Computed values

Compound & Space group & System & Method & Remark & Specific surface energy [J/m²] \\
\hline
RuCoGaGe & F-43m & (110) surface, 8.3 Å film & r2SCAN & - & 1.20 \\
TiCoGeSi & Pmn21 & (100) surface, 5.7 Å film & WC & doubtful: it includes the strain energy of another functional's geometry & 1.63 \\
(1 1 0) W$_{3}$Nb surface & Fm-3m & slab thickness = 9.0 Å & HSE12s+SOC & doubtful: it includes the strain energy of another functional's geometry & 3.52 \\
MoSi2-type Ti2Pd & I4/mmm & (101) surface, 8.8 Å film & PBEsol & - & 2.25 \\
InAlS2 & I4/mcm & (100) surface, 7.8 Å film & r2SCAN+D4 & - & 0.23 \\
La2GaAl5 & Amm2 & (010) surface, 13.2 Å film & HSE06 & doubtful: it includes the strain energy of another functional's geometry & 1.21 \\
(1 1 0) PdRh$_{2}$Ru surface & P4/mmm & slab thickness = 7.6 Å & LDA (VWN) & doubtful: it includes the strain energy of another functional's geometry & 2.94 \\
WPt2 & Immm & (010) surface, 5.9 Å film & HSE06 & doubtful: it includes the strain energy of another functional's geometry & 3.34 \\
(0001) AcAt$_{3}$ surface & P6$_{3}$/m & slab thickness = 12.3 Å & PBEsol & - & 0.28 \\
(0 1 0) Cu$_{2}$GeSSe$_{2}$ surface & Imm2 & slab thickness = 11.5 Å & r2SCAN & doubtful: it includes the strain energy of another functional's geometry & 0.29 \\
(1 1 0) Pd$_{3}$Ti$_{5}$ surface & P4/mmm & slab thickness = 6.1 Å & PBEsol & - & 2.12 \\
(1 0 0) Zn$_{4}$Cu$_{4}$Hf surface & I4/mmm & slab thickness = 8.4 Å & PET-OMat-S (machine-learned potential) & - & 1.34 \\
(1 0 0) HgCd$_{4}$SeTe$_{4}$ surface & Imm2 & slab thickness = 4.5 Å & HSE06 & - & 0.17 \\
HfZrNb2Sn2 & I4mm & (100) surface, 4.0 Å film & PET-OMat-S (machine-learned potential) & - & 1.68 \\
(10-10) Ga$_{3}$PdPt$_{2}$Mg$_{3}$ surface & P-62m & slab thickness = 12.0 Å & r2SCAN & - & 1.30 \\
(1 1 0) M-yttrium tantalate surface & C2/c & slab thickness = 14.2 Å & HSE06 & - & 1.11 \\